DFT results

## monoclinic Si2O3ClF (space group Pc)
r²SCAN+rVV10 results
volume: 17.3 Å³/atom

## orthorhombic Ag2SrGeS4 (space group Pmn21)
r2SCAN results
volume: 24.1 Å³/atom

## tetragonal Ce2Sc2Si2N (space group I4/mmm)
PBE results
volume: 20.8 Å³/atom

## orthorhombic LuTa3B6 (space group Amm2)
PBE results
volume: 10.5 Å³/atom